AIS (AgInS₂) (P3m1) | RPA@r2SCAN | enthalpy of formation: -0.6 eV per atom